Calculated properties

crystal & space group & case & theory & remark & result \\
\hline
Sc5Hf3N8 & R-3m & F substituting for N (next to 2 Hf and 4 Sc), 1 in 16 & DFT-r2SCAN & - & substitution energy E$_{sub}$ 0.29 eV \\
SrPtGe & P2$_{1}$3 & - & DFT-r2SCAN & - & density of states within about 0.4 eV of the Fermi energy 0.245 states/eV per atom \\
Ta$_{2}$V$_{2}$C$_{3}$ & P$\bar{1}$ & Zr incorporated on the Ta sublattice ($\mathrm{Zr_{Ta}}$), 1 in 10 & DFT-r2SCAN & - & density of states within about 0.4 eV of the Fermi energy 0.477 states/eV per atom \\
ScRh$_{6}$P$_{4}$ & P$\bar{6}$ & Ag incorporated on the Rh sublattice ($\mathrm{Ag_{Rh}}$) (11-fold site), 1 in 18 & PET-OMAD-S (machine-learned potential) & doubtful & substitution energy E$_{sub}$ 1.97 eV \\